crystal & space group & case & method & electron affinity [eV] \\
\hline
LiAgF$_{4}$ (001) & P2$_{1}$/c & 8.1 Å thick film & DFT-PBEsol & 7.6 \\